DFT results

We ran r2SCAN meta-GGA on BaP₃ (C2/m) (+3% (100) biaxial strain) and found that its energy relative to the unstrained cell is 11.29 meV/atom and its mean in-plane stress, positive in tension is 2.349 GPa.

When CdI2-type silicon disulfide (P-3m1) (-1% [11-20] uniaxial strain) is calculated with r2SCAN+D3(BJ), the energy relative to the unstrained cell is 1.206 meV/atom and the uniaxial stress, positive in tension is -2.158 GPa.